Calculated properties

rock-salt hafnium(III) nitride (Fm-3m, #225) by MN12-L => density of electronic states g(E) within roughly 0.4 eV on either side of the Fermi level 0.299 states/eV per atom
RuY8 (P-62m, #189), neutral point defect Ru_i, 27-atom cell by rev-vdW-DF2 => density of electronic states g(E) within roughly 0.4 eV on either side of the Fermi level 1.209 states/eV per atom
Ni3Sn2Zr2 (R3m, #160), neutral point defect Va_Zr (11-fold site), 28-atom cell by DFT (r2SCAN) => density of electronic states g(E) within roughly 0.4 eV on either side of the Fermi level 0.564 states/eV per atom
Mo4Zr (I4/m, #87) by DFT (r2SCAN) => cell volume per atom 16.7 Å³ per atom
BaMgAg2In2 (C2/m), Rb substituting for Ba, 1 in 4 by SOGGA => density of electronic states g(E) within roughly 0.4 eV on either side of the Fermi level 0.474 states/eV per atom
Y2RhPd (Fm-3m), (110) surface, 9.7 Å film by hybrid DFT (HSE06) => WF 3.41 eV
Co2Ni8Pt(100) (C2/m, #12), 12.3 Å film by hybrid DFT (HSE06) => density of electronic states g(E) within roughly 0.2 eV on either side of the Fermi level 0.214 states/eV per atom, spin polarization ratio near the Fermi energy 2.83 %, highest spin moment of any atom 2.350 Bohr magnetons
MgPb4S4Se(100) (Imm2, #44), 6.1 Å film by revTPSS (remark: doubtful) => WF 4.08 eV
NiPdSb (F-43m, #216) by r2SCAN+rVV10 => cell volume per atom 16.9 Å³ per atom
Cd2MgS3 (P3m1, #156), point defect Bi_S (site 1 of 6), 1 in 18 by SevenNet-0 (machine-learned potential) => substitutional energy 2.82 eV
Au3Zn(11-20) (P-6m2, #187), 8.7 Å film by HSEsol (remark: doubtful) => density of electronic states g(E) within roughly 0.2 eV on either side of the Fermi level 0.186 states/eV per atom
In2N3Sc (Cc, #9), point defect Mg_In (site 2 of 2), 1 in 12 by r2SCAN+rVV10 (remark: doubtful) => total spin moment per cell 0.251 Bohr magnetons, highest spin moment of any atom 0.075 Bohr magnetons
IrMgO4(001) (P21/c, #14), 10.0 Å film by DFT (LDA) (remark: doubtful: it includes the strain energy of another functional's geometry) => surface formation energy 1.77 J m⁻²
TiRu6Si5 (C2/m) by r2SCAN+SOC => density of electronic states g(E) within roughly 0.4 eV on either side of the Fermi level 0.159 states/eV per atom
Zr2TiNbN4 (P-6m2) by PET-MAD-S 1.6 (machine-learned potential) => isotropic shear modulus μ (Hill approximation) 178.1 GPa, polycrystalline Young's modulus (Hill) 428.4 GPa, elastic stiffness coefficient c11 488.1 GPa, elastic stiffness coefficient c12 122.5 GPa, elastic stiffness coefficient c13 92.33 GPa, elastic stiffness coefficient c33 573.0 GPa
GeSi2Sn (P3m1, #156), point defect Mg_Sn (next to 3 Ge and 1 Si), 1 in 12 by hybrid DFT (HSE06) (remark: doubtful: it includes the strain energy of another functional's geometry) => substitutional energy 0.96 eV